When Ti2O3 (β, R-3c) is measured, the formation enthalpy is -1520.9 kJ/mol, or -3.1526 eV/atom (298 K). r2SCAN+U+rVV10 predicts that Ti2O3 (C2/c) has an E_f of -3.1 eV atom⁻¹.

hybrid DFT (HSE06) gives tetragonal Cs(O₂)₂Cl (I4/mmm) a calculated band-gap energy of 3.0 eV.